Calculated properties

Crystal	Space group	Case	Method	Result	measured
Mn5Co6Si	Immm, No. 71	+4.5% (001) biaxial strain, out-of-plane dimension fixed	r2SCAN	DOS near EF (about ±0.4 eV) 0.745 states/eV per atom; spin polarization near the Fermi level 42.78 %; max. atomic spin moment ms 3.260 Bohr magnetons	-
Y4Co3Zn	Pmm2	-1% biaxial strain in the (010) plane	PBEsol	DOS near EF (about ±0.2 eV) 1.065 states/eV per atom; spin polarization near the Fermi level -22.38 %; max. atomic spin moment ms 0.744 Bohr magnetons; E_strain 0.912 meV atom⁻¹; average in-plane normal stress (+ tensile, − compressive) -0.598 GPa	-
TiCo5	F-43m	-	PET-OMat-S (machine-learned potential)	bulk modulus 168 GPa	-
Y3As2	R-3m, No. 166	-	HSE06	DOS near EF (about ±0.2 eV) 0.610 states/eV per atom	-
WMo2O8	P-3m1, No. 164	biaxial ε∥ = +2%, (001) plane	r²SCAN+rVV10	V/N 14.8 Å^3/atom	-
MnAl2B2	P4/mbm, No. 127	-	PBEsol	theoretical band gap Eg 0.00 eV	-
RhCo4Ni	P3m1, No. 156	-	PBEsol	magnetic moment 1.33 μ_B/atom	-
argon (Ar)	Fm-3m, No. 225	4 GPa	r²SCAN+rVV10	conduction-band effective mass 0.47 mₑ	Ar (solid, Fm-3m) at ambient pressure: electron mass = 0.5 m_e (from Wannier series of Xe impurity, impurity exciton spectra)
Nb3Co2RuSi3	P3m1, No. 156	-	PBEsol	heat of formation -0.33 eV/atom	-
CaRh2Sn7	I4/mmm, No. 139	-	MACE-MPA-0 (machine-learned potential)	min. optical phonon freq. at Γ (imag. as negative) 42.69 cm^-1	-
Hf2SiGeO8	I-4m2, No. 119	-	MACE-MPA-0+D3(BJ) (machine-learned potential)	heat of formation -3.13 eV/atom	-
AgRbLi2Te2	P4mm, No. 99	-	MACE-MPA-0 (machine-learned potential)	heat of formation -0.78 eV/atom	-